DFT results

According to GGA-PBEsol, MoGeSi (Pnma) (+1.2% biaxial strain parallel to (001)) has a V/N of 15.0 Å³ per atom.
In the lab, Si3N4 (amorphous) shows an electron mass of 0.5 m_e (film, approximate value). According to GGA-PBE, beta-trisilicon tetranitride (P6_3/m) (-1.5% axial strain along [0001] at fixed cross-section) (remark: doubtful) has an electron band mass of 0.71 m₀.
At the PET-OMat-S (machine-learned potential) level, PtPdGeSi (P2_1/m) shows a lowest q = 0 optical phonon frequency ν_opt (minus sign if imaginary) of 54.83 1/cm.
According to GGA-PBEsol, Ba3ZrTi2O9 (Pmm2) (pressurized to 10 GPa) has a V/N of 12.6 Å³ per atom.
At the revPBE level, Li2BiNbO6 (R3) shows an electron band mass of 0.77 m₀.
At the r²SCAN level, HgRuP2 (R3m) (pressurized to 1.5 GPa) shows a volume change of -1.470 %.
According to LDA (VWN), RhCoAl2 (P4/mmm) has a mean density of states in a window of roughly ±0.2 eV centred on E_F of 0.419 states/eV per atom, a ⟨v_F⟩ of 3.222 10⁵ m/s and a largest atomic spin magnetic moment of 0.000 μ_B.
According to GGA-PBE, Zn6Se3TeS2 (P2) (remark: doubtful: it includes the strain energy of another functional's geometry) has an E_form of -0.50 eV per atom.